Calculated properties

Task: estimate the HSE06-D3(BJ)//r2SCAN+rVV10 result for dicarbonyl(methylcyclopentadienyl)(nitrosyl)molybdenum adsorbed on a full inhibitor layer of (dimethylamino)trimethylsilane (bound by SiMe3(NMe2) + H* → SiC3H9* + C2H7N; 2.8 per nm²), less one molecule per cell, on non-crystalline SiO2 with 4.1 surface OH groups per square nanometer (surface cell area 1.45 nm²) (remark: not checked against measurements; one patch of a glass that a learned potential made; the slab has a lower form).
Answer: molecular adsorption energy (negative if bound) -0.80 eV

Q: What does r2SCAN+rVV10 give for the reaction O-H* + ZrCl4 → O-ZrCl3* + HCl at a full inhibitor layer of aniline (bound by aniline + OH* → C6H6N* + H2O; 4.2 per nm²) on non-crystalline HfO2 with 6.7 surface OH groups per square nanometer (surface cell area 1.19 nm²) (remark: one patch of a glass that a learned potential made)?
A: The Bader charge of the reacting H atom at the transition state is 0.47 e, the Bader charge of the reacting Zr atom at the transition state is 2.49 e and the Bader charge of the reacting Cl atom at the transition state is -0.56 e.